{"formula": "Zn5Ir2Ca", "sg": "Immm", "xc": "r2SCAN meta-GGA", "PDOS(EF) of calcium 3d orbitals per eV per atom of Ca": 0.33, "PDOS(EF) of iridium 5d orbitals per eV per atom of Ir": 0.39, "PDOS(EF) of zinc 3d orbitals per eV per atom of Zn": 0.010}
{"formula": "Zn2Ni9W", "sg": "P4/mmm", "xc": "r2SCAN meta-GGA", "PDOS(EF) of tungsten 5d orbitals per eV per atom of W": 0.36, "PDOS(EF) of nickel 3d orbitals per eV per atom of Ni": 0.51, "PDOS(EF) of zinc 3d orbitals per eV per atom of Zn": 0.010}
{"formula": "Ag4Sb3Te8", "sg": "C2/m", "xc": "r²SCAN+rVV10", "PDOS(EF) of silver 4d orbitals per eV per atom of Ag": 0.14, "PDOS(EF) of antimony 5s orbitals per eV per atom of Sb": 0.083, "PDOS(EF) of antimony 5p orbitals per eV per atom of Sb": 0.28, "PDOS(EF) of tellurium 5s orbitals per eV per atom of Te": 0.017, "PDOS(EF) of tellurium 5p orbitals per eV per atom of Te": 0.50}
{"formula": "RhLa", "sg": "Cmcm", "xc": "r2SCAN meta-GGA", "PDOS(EF) of lanthanum 5d orbitals per eV per atom of La": 0.31, "PDOS(EF) of lanthanum 4f orbitals per eV per atom of La": 0.031, "PDOS(EF) of rhodium 4d orbitals per eV per atom of Rh": 0.16}
{"formula": "In2PtTi", "sg": "Cmcm", "xc": "r2SCAN meta-GGA", "PDOS(EF) of titanium 3d orbitals per eV per atom of Ti": 0.73, "PDOS(EF) of platinum 5d orbitals per eV per atom of Pt": 0.13, "PDOS(EF) of indium 5s orbitals per eV per atom of In": 0.018, "PDOS(EF) of indium 5p orbitals per eV per atom of In": 0.13}
{"formula": "ZnAu2MgSr2", "sg": "Ibam", "xc": "r2SCAN meta-GGA", "PDOS(EF) of strontium 4d orbitals per eV per atom of Sr": 0.83, "PDOS(EF) of gold 5d orbitals per eV per atom of Au": 0.049, "PDOS(EF) of zinc 3d orbitals per eV per atom of Zn": 0.005}
{"formula": "zirconium(III) iodide (ZrI3)", "sg": "P63/mcm", "xc": "r²SCAN+rVV10", "PDOS(EF) of zirconium 4d orbitals per eV per atom of Zr": 1.05, "PDOS(EF) of iodine 5p orbitals per eV per atom of I": 0.090}
{"formula": "SnMnFe2", "sg": "I4mm", "xc": "r2SCAN meta-GGA", "PDOS(EF) of iron 3d orbitals per eV per atom of Fe": 0.69, "PDOS(EF) of manganese 3d orbitals per eV per atom of Mn": 0.45, "PDOS(EF) of tin 5s orbitals per eV per atom of Sn": 0.016, "PDOS(EF) of tin 5p orbitals per eV per atom of Sn": 0.10}
{"formula": "Au2AgGeSe4", "sg": "I222", "xc": "r²SCAN+rVV10", "PDOS(EF) of silver 4d orbitals per eV per atom of Ag": 0.62, "PDOS(EF) of gold 5d orbitals per eV per atom of Au": 0.39, "PDOS(EF) of germanium 4s orbitals per eV per atom of Ge": 0.008, "PDOS(EF) of germanium 4p orbitals per eV per atom of Ge": 0.052, "PDOS(EF) of selenium 4p orbitals per eV per atom of Se": 0.88}
{"formula": "SnY6P3S2", "sg": "C2/m", "xc": "r2SCAN meta-GGA", "PDOS(EF) of yttrium 4d orbitals per eV per atom of Y": 0.37, "PDOS(EF) of tin 5s orbitals per eV per atom of Sn": 0.003, "PDOS(EF) of tin 5p orbitals per eV per atom of Sn": 0.43, "PDOS(EF) of phosphorus 3p orbitals per eV per atom of P": 0.076, "PDOS(EF) of sulfur 3p orbitals per eV per atom of S": 0.049}
{"formula": "Tl3Ba", "sg": "Cmcm", "xc": "r2SCAN meta-GGA", "PDOS(EF) of barium 5d orbitals per eV per atom of Ba": 0.58, "PDOS(EF) of thallium 6s orbitals per eV per atom of Tl": 0.062, "PDOS(EF) of thallium 6p orbitals per eV per atom of Tl": 0.44}
{"formula": "Ca2La3Rh2", "sg": "C2/m", "xc": "r2SCAN meta-GGA", "PDOS(EF) of calcium 3d orbitals per eV per atom of Ca": 0.37, "PDOS(EF) of lanthanum 5d orbitals per eV per atom of La": 0.76, "PDOS(EF) of lanthanum 4f orbitals per eV per atom of La": 0.054, "PDOS(EF) of rhodium 4d orbitals per eV per atom of Rh": 0.16}
{"formula": "VTeS", "sg": "C2/m", "xc": "r²SCAN+rVV10", "PDOS(EF) of vanadium 3d orbitals per eV per atom of V": 0.82, "PDOS(EF) of tellurium 5s orbitals per eV per atom of Te": 0.007, "PDOS(EF) of tellurium 5p orbitals per eV per atom of Te": 0.26, "PDOS(EF) of sulfur 3p orbitals per eV per atom of S": 0.097}
{"formula": "Co2CaGe2", "sg": "I4/mmm", "xc": "r2SCAN meta-GGA", "PDOS(EF) of calcium 3d orbitals per eV per atom of Ca": 0.20, "PDOS(EF) of cobalt 3d orbitals per eV per atom of Co": 0.49, "PDOS(EF) of germanium 4s orbitals per eV per atom of Ge": 0.028, "PDOS(EF) of germanium 4p orbitals per eV per atom of Ge": 0.18}
{"formula": "Co3La2SrO9", "sg": "P-1", "xc": "r²SCAN+U", "PDOS(EF) of strontium 4d orbitals per eV per atom of Sr": 0.002, "PDOS(EF) of lanthanum 5d orbitals per eV per atom of La": 0.002, "PDOS(EF) of lanthanum 4f orbitals per eV per atom of La": 0.001, "PDOS(EF) of cobalt 3d orbitals per eV per atom of Co": 0.12, "PDOS(EF) of oxygen 2p orbitals per eV per atom of O": 0.075}
{"formula": "Bi3Pt2Sr3", "sg": "Cmcm", "xc": "r²SCAN+rVV10", "PDOS(EF) of strontium 4d orbitals per eV per atom of Sr": 0.21, "PDOS(EF) of platinum 5d orbitals per eV per atom of Pt": 0.30, "PDOS(EF) of bismuth 6s orbitals per eV per atom of Bi": 0.030, "PDOS(EF) of bismuth 6p orbitals per eV per atom of Bi": 0.38}
{"formula": "MnYSe3", "sg": "Pnma", "xc": "r2SCAN meta-GGA", "PDOS(EF) of yttrium 4d orbitals per eV per atom of Y": 0.12, "PDOS(EF) of manganese 3d orbitals per eV per atom of Mn": 0.27, "PDOS(EF) of selenium 4p orbitals per eV per atom of Se": 0.27}
{"formula": "InSrCs2Sb2", "sg": "Ibam", "xc": "r²SCAN+rVV10", "PDOS(EF) of strontium 4d orbitals per eV per atom of Sr": 0.17, "PDOS(EF) of indium 5s orbitals per eV per atom of In": 0.43, "PDOS(EF) of indium 5p orbitals per eV per atom of In": 0.057, "PDOS(EF) of antimony 5s orbitals per eV per atom of Sb": 0.018, "PDOS(EF) of antimony 5p orbitals per eV per atom of Sb": 0.31}
{"formula": "AuPd3Mg2", "sg": "Cmmm", "xc": "r2SCAN meta-GGA", "PDOS(EF) of palladium 4d orbitals per eV per atom of Pd": 0.14, "PDOS(EF) of gold 5d orbitals per eV per atom of Au": 0.079}
{"formula": "YScAgAu", "sg": "F-43m", "xc": "r2SCAN meta-GGA", "PDOS(EF) of yttrium 4d orbitals per eV per atom of Y": 0.71, "PDOS(EF) of scandium 3d orbitals per eV per atom of Sc": 0.86, "PDOS(EF) of silver 4d orbitals per eV per atom of Ag": 0.058, "PDOS(EF) of gold 5d orbitals per eV per atom of Au": 0.084}
{"formula": "Pd3Te4", "sg": "R-3m", "xc": "r²SCAN+rVV10", "PDOS(EF) of palladium 4d orbitals per eV per atom of Pd": 0.22, "PDOS(EF) of tellurium 5s orbitals per eV per atom of Te": 0.024, "PDOS(EF) of tellurium 5p orbitals per eV per atom of Te": 0.43}
{"formula": "Ca2Ag5Al5", "sg": "Amm2", "xc": "r2SCAN meta-GGA", "PDOS(EF) of calcium 3d orbitals per eV per atom of Ca": 0.35, "PDOS(EF) of silver 4d orbitals per eV per atom of Ag": 0.039, "PDOS(EF) of aluminum 3p orbitals per eV per atom of Al": 0.28}
{"formula": "Ca2NiGe2", "sg": "C2/m", "xc": "r2SCAN meta-GGA", "PDOS(EF) of calcium 3d orbitals per eV per atom of Ca": 0.27, "PDOS(EF) of nickel 3d orbitals per eV per atom of Ni": 0.62, "PDOS(EF) of germanium 4s orbitals per eV per atom of Ge": 0.021, "PDOS(EF) of germanium 4p orbitals per eV per atom of Ge": 0.42}
{"formula": "Zn4Ir4La3", "sg": "Immm", "xc": "r2SCAN meta-GGA", "PDOS(EF) of lanthanum 5d orbitals per eV per atom of La": 0.37, "PDOS(EF) of lanthanum 4f orbitals per eV per atom of La": 0.067, "PDOS(EF) of iridium 5d orbitals per eV per atom of Ir": 0.37, "PDOS(EF) of zinc 3d orbitals per eV per atom of Zn": 0.010}